Calculated properties

Q: What does RPBE//rev-vdW-DF2 give for the reaction RuCl2(CO)3(g) + O3(g) → Ru(s) + 3 CO2(g) + Cl2(g) (remark: this method missed its lab check, putting depositions too far uphill)?
A: The ΔE_elec of reaction is -6.79 eV, the Gibbs free energy of reaction at 200 °C and 1 bar partial pressure of each gas is -7.71 eV, the Gibbs free energy of reaction at 300 °C and 1 bar partial pressure of each gas is -7.91 eV and the Gibbs free energy of reaction at 400 °C and 1 bar partial pressure of each gas is -8.11 eV.

Q: What does rev-vdW-DF2 give for the reaction MoOCl4(g) + 2 NH3(g) → Mo(s) + N2(g) + 4 HCl(g) + H2O(g) (remark: this method missed its lab check, putting depositions too far uphill)?
A: The ΔE_elec of reaction is 2.48 eV, the Gibbs free energy of reaction at 200 °C and 1 bar partial pressure of each gas is 0.13 eV, the Gibbs free energy of reaction at 300 °C and 1 bar partial pressure of each gas is -0.27 eV and the Gibbs free energy of reaction at 400 °C and 1 bar partial pressure of each gas is -0.67 eV.